Crystal  Space group  System  Functional  Remark  Result
orthorhombic Sr₅Au₂Ag  Fmmm, No. 69  -  HSE06  -  density of states within about 0.4 eV of the Fermi energy 0.531 states/eV per atom
tetragonal FePt₅Zn₄ (1 0 1) surface  P4/mmm, No. 123  11.1 Å thick layer  BEEF-vdW  -  work function φ 4.63 eV
monoclinic In₄SeS  Pm, No. 6  -  RPA@r²SCAN  doubtful: it includes the strain energy of another functional's geometry  excess enthalpy over a mechanical mixture of Cmcm In₂Se and Cmcm In₂S 5.637 meV/atom
orthorhombic Ba₆Au₂Al (1 0 0) surface  Fmmm, No. 69  11.4 Å thick layer  vdW-DF2  -  calculated E_gap 0.00 eV